- WSi2(110)/w-AlN(0001)/WSi2(110) heterostructure under short-circuit boundary conditions, 8 cation planes thick, tetragonal WSi2 strained to fit the film, abrupt single-domain model, polarized from bottom to top, with one N vacancy in the outermost layer at the bottom interface, one per 75 Å², neutral cell: PBEsol on r2SCAN+rVV10 geometries (remark: not checked against measurements; an electrode reconstructed) vacancy formation energy (relative to N2 at 0 K, uncorrected) 3.01 eV